First-principles data

Q: What does HSE06 give for Ca_In in cubic diindium trioxide (24d Wyckoff site with 6 oxygen neighbors, average site–O distance 2.19 Å) (remark: not checked against measurements)?
A: The most positive thermodynamically stable charge state is 1 e and the lower limit of the stable charge states is -1 e.

Q: What does PBEsol give for moly disilicide (MoSi₂) (space group P6₂22, No. 180) (C40 phase, under uniaxial tensile stress along [21̄1̄0]) (remark: treated as a metal, though r2SCAN gives it a small gap)?
A: The true tensile stress σ at ε = 1% is 3.84 GPa, the true tensile stress σ at ε = 2.5% is 9.00 GPa, the true tensile stress σ at ε = 5% is 16.2 GPa, the true tensile stress σ at ε = 7.5% is 22.0 GPa, the true tensile stress σ at ε = 10% is 26.3 GPa and the true tensile stress σ at ε = 12.5% is 29.2 GPa.

Q: What does HISS give for N_O in hexagonal lanthanum sesquioxide (net magnetization 0 μB (q = +1), 1 μB (q = 0), metastable geometry for q = 0) (remark: one charge is never the lowest (negative U); the host also self-traps holes; such values missed their lab check)?
A: The Eem^vert (h⁺ capture, initial q = 0) is 3.71 eV.

Task: estimate the PW6B95-D3(BJ)//ωB97X-D3(BJ) result for an intermediate of the gas-phase ligand exchange Cu(P(CH3)3)(acac) + Al(CH3)3 → Cu(P(CH3)3)(CH3) + Al(acac)(CH3)2 (singlet, with both the old and the new bonds, off the path; acac: acetylacetonate) (remark: not checked against measurements).
Answer: H_rel (298 K, separated reactants as zero) -121.7 kJ mol⁻¹

Q: What does r2SCAN on HSE06 geometries give for Mg on Hf's site next to a vacancy of O in HfZrO4 (space group Pc) (polar orthorhombic phase, Hf and Zr in alternate (001) planes, charge +1, spin 1/2, on the O site with 2 Hf and 1 Zr at a mean 2.11 Å, about C1 symmetry, nucleus: Zr with 7 O at 2.10 to 2.22 Å, 2.15 Å from the atom with the most spin) (remark: this charge is never the stable one)?
A: The ⁹¹Zr quadrupole coupling constant CQ is 13.0 MHz and the spin density integrated over the atom's Voronoi cell is -0.014 electrons.

Task: estimate the PBE0-D3(BJ)/SMD//B3LYP-D4 result for the OH⁻/N(CH₃)₄⁺ etching of the Si-H bond of the SiH₂(GeH₃)-H cluster (model for SiGe) in water (1 M pre-complexed etchant, +3 explicit H2O, associative route) (remark: this method missed its lab check; the change with temperature is unreliable).
Answer: per-bond log10 TST rate (rate in s⁻¹) for 1 M preassociated etchant at T = 80 °C 1.1

Q: What does r2SCAN give for Hᵢ in zinc telluride (ZnTe) (net charge -1 e) (remark: rough, as an atom is too loosely held to be harmonic)?
A: The on-site IFC of H (softest axis) is 1.7 eV/Å², the intermediate principal value of the onsite force-constant tensor Φii of the hydrogen atom is 4.7 eV/Å² and the on-site spring constant k_max of hydrogen in the direction of greatest stiffness is 7.1 eV/Å².

Task: estimate the LAK ΔSCF on r2SCAN geometries result for a Ga atom (with a share of the trapped electrons; neighbours O at 1.86, 1.88 and 1.96 Å; nearest metal In at 2.78 Å; 1.81 Å from the defect) at an O vacancy (charge 0; the missing O was bonded to 2 In and 1 Ga; nearest metals In at 1.7 Å, Ga at 1.8 Å, In at 2.6 Å, Zn at 3.7 Å and Ga at 3.8 Å) in amorphous In-Ga-Zn oxide (In:Ga:Zn = 10:1:1) (remark: not checked against measurements; a learned potential made the glass).
Answer: Ga 2p core-level shift (CLS) from the mean Ga binding energy in the pristine film 0.14 eV

Task: estimate the transition-state theory with Eckart tunneling on PBE0-D3(BJ)//ωB97X-D3(BJ) result for the gas-phase reaction MoH2Cp2 + Si(OH)(CH3)(OSiH3)2 → MoH(OSi(CH3)(OSiH3)2)Cp2 + H2 (second reactant: a molecular model of a silanol beside a methyl; surface modeled: a low-k organosilicate) (remark: not checked against measurements).
Answer: decadic logarithm of the reaction rate constant in cm³ per molecule per second at 100 °C in the high-pressure limit -39.8, decadic logarithm of the reaction rate constant in cm³ per molecule per second at 200 °C in the high-pressure limit -34.9, decadic logarithm of the reaction rate constant in cm³ per molecule per second at 300 °C in the high-pressure limit -31.6 and decadic logarithm of the reaction rate constant in cm³ per molecule per second at 400 °C in the high-pressure limit -29.3

Q: What does RPBE//r2SCAN+rVV10 give for the reaction Cu(CH3COO)* + Cl* → Cu vacancy + CuCl(CH3COO)(g) at a top Cu atom (originally bonded to 4 Cl) on CuCl2(001) (1.67 nm² cell) (remark: not checked against measurements; a lower magnetic state may exist; its electronic state is in doubt)?
A: The E_des(etch product) is 0.34 eV.

Task: estimate the HSE06 ΔSCF on r2SCAN geometries result for the Ge_Ga–Al_Ga pair in β-gallium sesquioxide (space group C2/m, No. 12) (charge +1, on the Ga site with 6 O at 1.94 to 2.07 Å and the Ga site with 4 O at 1.84 to 1.87 Å, atom: Ge with 4 O at 1.77 to 1.78 Å, part of the defect) (remark: such values missed their lab check).
Answer: Ge 2p BE shift referenced to the germanium-on-gallium defect with charge +1 -0.01 eV

Task: estimate the r2SCAN result for vacancy-mediated migration of Ir in dipalladium silicide (Pd₂Si) (space group P6̄2m, No. 189) (Pd-site substitutional–vacancy pair, vacancy also on the Pd site) (remark: not checked against measurements; activation energies built on it missed their lab check).
Answer: energy barrier for migration parallel to [001] 1.46 eV, upper bound on the 3D migration barrier 1.70 eV and E_saddle,max (solute hops) − E_min (solute–vacancy pair) 1.46 eV

Task: estimate the rev-vdW-DF2 result for the reaction 5 TiCl4(g) + 13 SiH3N(CH3)2(g) → Ti5Si3(s) + 13 CH3NCH2(g) + 10 SiCl2(g) + 26 H2(g) (remark: this method missed its lab check, putting depositions too far uphill).
Answer: reaction energy (electronic) 34.50 eV, reaction Gibbs energy at 200 °C with all gaseous species at partial pressures of 1 bar 11.69 eV, reaction Gibbs energy at 300 °C with all gaseous species at partial pressures of 1 bar 7.67 eV and reaction Gibbs energy at 400 °C with all gaseous species at partial pressures of 1 bar 3.61 eV

Task: estimate the DD-r2SCAN result for the Hᵢ–N_O pair in hafnon (hafnium(IV) silicate) (lowest-energy configuration for each charge state) (remark: not checked against measurements).
Answer: (+2/0) transition level above the valence band 1.79 eV, dε(+2/0)/dP, referenced to the VBM -4 meV/GPa and d[EC − ε(+2/0)]/dP 28 meV/GPa

Q: What does LAK on r2SCAN geometries give for an In atom (bonded to 5 O; 3.56 Å from the defect) at interstitial H (charge -1; as a hydroxyl; nearest metals Zn at 2.5 Å, Zn at 2.6 Å, In at 2.7 Å, In at 2.7 Å and In at 2.8 Å) in amorphous In-Zn oxide (In:Zn = 5:1) (remark: such values missed their lab check, which had only other elements; a learned potential made the glass; it may ionize in a larger cell; metals trap two of the electrons, and in HSE06 such forms are almost never as stable as charge +1)?
A: The C_Q (e²qQ/h) of ¹¹⁵In is 133 MHz.

Q: What does harmonic transition-state theory on r2SCAN+rVV10//rev-vdW-DF2 give for SiCl₂I₂(ads) → SiCl₂I(ads) + I(ads) on NiSi(010) (Ni/Si termination, b < a < c) (remark: the same calculation in rev-vdW-DF2 missed its lab check on barriers)?
A: The log10 k_fwd (s⁻¹) at 200 °C is 9.5, the log10 k_fwd (s⁻¹) at 300 °C is 10.1, the log10 k_fwd (s⁻¹) at 400 °C is 10.5, the log10(k_rev/s⁻¹) at 300 °C, per site at unit coverages is -4.5 and the log10 of the probability of reaction per surface impingement from the gas at 300 °C is -0.1.

Task: estimate the RPBE on r2SCAN geometries result for the recoil ejection of Cl from the surface of initially adsorbate-free Mo(100) slab with Cl added at an areal density of 5.1 nm⁻² (T = 0 K, cell area A = 0.79 nm², outward recoil ⊥ surface, outermost Cl bound to 2 substrate Mo atoms) (remark: the same calculation in r2SCAN missed its lab check on differences between elements' cohesive energies).
Answer: ΔE for removal of neutral Cl to infinity (all atoms frozen) 4.17 eV

Q: What does ωB97X-D3(BJ) give for gaseous Cu(N(CH3)2)(dmap) (dmap: 1-dimethylamino-2-propoxide)?
A: The dipole moment is 5.22 D.

Task: estimate the RPBE//rev-vdW-DF2 result for the reaction Co(acac)3* → Co(acac)2* + acac* on Si-terminated CoSi2(111) precovered with 16.1 Si per nm² (1.49 nm² cell, acac: acetylacetonate) (remark: the barrier may be far too high, as the path may not begin at the reactant's lowest pose; DFT didn't follow the whole path).
Answer: ETS relative to the gas-phase reactant 1.93 eV

Q: What does r2SCAN give for an O atom (bonded to 2 In and 2 Zn; 3.00 Å from the defect) at interstitial H (charge -1; as H on metal; nearest metals In at 1.7 Å, Ga at 1.8 Å, Ga at 2.5 Å, Zn at 3.1 Å and Ga at 3.4 Å) in amorphous InGaZnO_x (In/Ga/Zn molar ratio 1/2/1) (remark: not checked against measurements; a learned potential made the glass; usually not the lowest form at this charge; includes a lasting rearrangement of the glass; without the cell's charged background, about 0.2 eV higher per unit of positive charge; with the core hole its sign may differ)?
A: The initial-state O 1s binding energy relative to the average for oxygen in the defect-free film is 0.73 eV and the initial-state chemical shift of the O 1s XPS binding energy from the same atom's defect-free value is -0.09 eV.

Task: estimate the HSE06 result for a V_O+NH defect near the interface of a-Al₂O₃ on β-Ga₂O₃(2̄01) (1.1 Å deep, β-Ga₂O₃ side of interface 1) (remark: one site in one model; the passivant doesn't stay bonded at the defect; includes a wider rearrangement of the stack; this method missed its lab check).
Answer: ε(+2/0) above the β-Ga₂O₃ valence band maximum 1.64 eV

Q: What does r2SCAN give for R3m InGaZnO₄ with 25% of the Zn atoms replaced by Ti (3.1×10²¹ cm⁻³) (gallium and zinc occupying different crystal layers, neutral dopant superlattice, r2SCAN cell parameters of the undoped host, site symmetry m (Cs), SOC excluded) (remark: the same calculation in HSE06 missed its lab check; another form is close in energy, and other methods may prefer it)?
A: The band-filling shift of the absorption edge for as many electrons in the rigid bands of the dopant-free host is 1.984 eV, the electron effective mass from the plasma frequency (undoped host, rigid bands, same n) is 0.659 mₑ and the unscreened Drude plasma frequency of the pure host with equivalent rigid-band electron doping is 2.53 eV.

Q: What does r2SCAN+rVV10 give for a surface Ta atom (bonded to 2 H and 10 Ta; level with the adsorbate-free surface's top heavy atom; one of 2 alike) beside reacted GeH4 (split into GeH (on Ta) and 3 × H (on Ta)) on uncovered (110) face of tantalum (at a coverage of 0.81/nm²) (remark: other products may be lower)?
A: The Ta-H bond length (min) is 2.00 angstrom, the maximum bond distance r_max(Ta–H) is 2.02 angstrom, the shortest Ta–Ta bond is 2.80 angstrom and the longest Ta–Ta bond length is 3.30 angstrom.

Q: What does r2SCAN+rVV10 give for the polar Pca2₁ phase of ZrO₂ with 3.12 cat.% Si and 3.12 cat.% Sn (stress-free cell, one SQS of composition Zr₃₀SiSnO₆₄, uniform +P to -P reversal, polar ↔ spacer layers) (remark: not checked against measurements)?
A: The polarisation switching barrier is 10.6 meV per formula unit, the E_reversed − E_initial (dopants fixed in place) is -3.2 meV per formula unit and the Psp (half the switching charge along c) is 39.6 μC/cm2.

Q: What does PBEsol on rescaled r2SCAN geometries give for a free-standing (101) nanofilm (thickness 0.38 nm) of ditungsten nitride (W₂N) (space group I4₁/amd, No. 141) (thickness 6 atomic layers, W outermost on both faces, cuts 0.94 Å above the N/W layer beneath) (remark: not checked against measurements)?
A: The energy ΔE above the bulk crystalline phase (T = 0 K) is 1.366 eV atom⁻¹ and the (E − E_bulk)/A at 0 K (A the nominal surface area) is 3.44 J/m².

Q: What does r2SCAN give for the Nᵢ–S_Si pair in elemental silicon (Si) (charge 0, Cs symmetry, atom: the defect's S, with 3 Si as neighbours) (remark: a nearby empty level may soften the modes too much; may depend on the cell's size and k-points)?
A: The largest principal self-force constant with all other atoms frozen is 8.26 eV/Å², the self-force constant along the middle principal axis with the rest of the lattice frozen is 7.06 eV/Å² and the minimum principal value of the onsite force-constant tensor Φii (all other atoms clamped) is 4.27 eV/Å².

Q: What does r2SCAN+rVV10//rev-vdW-DF2 give for CHOH adsorbed on Ir(111) precovered with 1.9 (Cp) per nm² (1.61 nm² cell) (remark: the same calculation in rev-vdW-DF2 missed its lab check on clean surfaces; the layer has a lower arrangement that the search missed)?
A: The ΔEf (vs. CH₄(g), H₂O(g), H₂(g)) is 1.12 eV.

Task: estimate the HSE06 result for Ru_Zr in baddeleyite (zirconium(IV) oxide) (charge +1, spin 3/2, about C1 symmetry, nucleus: Zr with 7 O at 2.05 to 2.33 Å, 3.37 Å from the atom with the most spin) (remark: hardly checked against measurements for such a metal; the isotropic part lacks core polarization).
Answer: ⁹¹Zr dipolar hyperfine term T (A∥ = a_iso + 2T) -0.63 MHz

Q: What does r2SCAN give for an extra Ni atom in amorphous LaAlO3 (charge +2, mean over cells) (remark: a learned potential made the glass)?
A: The q_Bader(Ni) at the starting point of migration is 1.10 e, the N↑ − N↓ in the initial state of migration is 1 Bohr magnetons, the Ni nearest-neighbor distance before migration is 1.89 angstrom and the glass strain energy at the initial minimum of the migration path is 3.66 eV.

Task: estimate the r2SCAN on HSE06 geometries result for the W_Hf–Sr_Hf pair in m-hafnium(IV) oxide (charge +1, spin 1/2, about C1 symmetry, nucleus: Hf with 7 O at 1.97 to 2.56 Å, 2.08 Å from the atom with the most spin) (remark: this charge is never the stable one; the isotropic part lacks core polarization).
Answer: ¹⁷⁷Hf Fermi contact hyperfine interaction -22.5 MHz and dipolar ¹⁷⁷Hf hyperfine coupling constant T (A∥ = a_iso + 2T) -0.89 MHz

Q: What does rev-vdW-DF2//r2SCAN+rVV10 give for the reaction Hf* + 4 F* + 3 Zn(C2H5)2(g) → Hf vacancy + HfF(C2H5)3(g) + 3 ZnF(C2H5)(g) at a top Hf atom (originally bonded to 6 F) on (1̄11) HfF₄ surface (in-plane supercell area: 1.78 nm2) (remark: r2SCAN+rVV10 missed its lab check on which materials etch)?
A: The energy of the overall reaction per atom removed is 5.83 eV.

Task: estimate the ωB97M-V/SMD//B3LYP-D4 result for the reaction in which ClO⁻ in water oxidizes the silicon–silicon bond of the Si model cluster SiF₃-SiH₃ (with 3 extra water molecules treated explicitly, 1 mol L⁻¹ etchant, oxidation via a multistep mechanism) (remark: this method missed its lab check; only the oxidant's O transfer was searched, and its Cl transfer may be much faster).
Answer: electronic part (gas phase) of the Gibbs activation barrier at 25 °C 124.8 kJ mol⁻¹, implicit-solvent correction to the activation free energy at 25 °C -59.2 kJ mol⁻¹, ΔZPVE term in ΔG‡ (25 °C) -11.4 kJ mol⁻¹, finite-temperature enthalpy correction to the Gibbs free energy barrier (without ZPVE) at 25 °C -3.1 kJ mol⁻¹ and entropy correction (-TΔS) to the Gibbs activation energy at 25 °C 9.2 kJ mol⁻¹